Calculated properties

crystal  symmetry  theory  calculated band gap [eV]
C10H8As3O6V  #5  rVV10  1.6